Simulation summary

HfO2 (polar orthorhombic Pca2₁) doped with Mg on 3.12% of the cation sublattice and charge-balanced by vacancies on 1.56% of O sites, (111) film at -1% biaxial strain, one quasi-random Hf31MgO63 cell | r²SCAN+rVV10 | average dynamical charge of Mg, Born (transverse) 2.26 e | average dynamical charge of Hf, Born (transverse) 5.17 e | average dynamical charge of O, Born (transverse) -2.58 e
monoclinic (P21/c) HfO2 with Mg on 3.12% of the cation sites and compensating vacancies on 1.56% of the O sites, stress-free, one quasi-random Hf31MgO63 cell | r²SCAN+rVV10 | average dynamical charge of Mg, Born (transverse) 2.26 e | average dynamical charge of Hf, Born (transverse) 5.10 e | average dynamical charge of O, Born (transverse) -2.55 e
Mg-substituted m-phase ZrO2 (P21/c) with a Mg cation fraction of 6.25% and a compensating O-vacancy fraction of 3.12%, stress-free, one quasi-random Zr30Mg2O62 cell | r²SCAN+rVV10 | average dynamical charge of Mg, Born (transverse) 2.25 e | average dynamical charge of Zr, Born (transverse) 5.22 e | average dynamical charge of O, Born (transverse) -2.60 e
HfO2 (polar orthorhombic Pca2₁) doped with Mg on 6.25% of the cation sublattice and charge-balanced by vacancies on 3.12% of O sites, (001) film at 0% biaxial strain, one quasi-random Hf30Mg2O62 cell | r²SCAN+rVV10 | average dynamical charge of Mg, Born (transverse) 2.26 e | average dynamical charge of Hf, Born (transverse) 5.14 e | average dynamical charge of O, Born (transverse) -2.56 e
Hf0.5Zr0.5O2 (polar orthorhombic Pca2₁) doped with Mg on 3.12% of the cation sublattice and charge-balanced by vacancies on 1.56% of O sites, (001) film at -2% biaxial strain, one quasi-random Zr16Hf15MgO63 cell | r²SCAN+rVV10 | average dynamical charge of Mg, Born (transverse) 2.25 e | average dynamical charge of Hf, Born (transverse) 5.21 e | average dynamical charge of Zr, Born (transverse) 5.31 e | average dynamical charge of O, Born (transverse) -2.63 e
magnesium-doped monoclinic Hf0.5Zr0.5O2, S.G. P21/c, 3.12% cation-site doping, O-site vacancies 1.56% compensating and 3.12% uncompensated, stress-free, one quasi-random Zr16Hf15MgO61 cell | r²SCAN+rVV10 | average dynamical charge of Mg, Born (transverse) 2.36 e | average dynamical charge of Hf, Born (transverse) 5.14 e | average dynamical charge of Zr, Born (transverse) 5.03 e | average dynamical charge of O, Born (transverse) -2.62 e
t-phase ZrO2 (P42/nmc) with 3.12% Mg (cation-site basis) and 1.56% compensating O vacancies (O-site basis), clamped to the polar phase's (111) plane at +2% biaxial strain, in its own lowest orientation, one quasi-random Zr31MgO63 cell | r²SCAN+rVV10 (remark: the tetragonal cell is distorted, and is tetragonal only on average) | average dynamical charge of Mg, Born (transverse) 2.25 e | average dynamical charge of Zr, Born (transverse) 5.36 e | average dynamical charge of O, Born (transverse) -2.67 e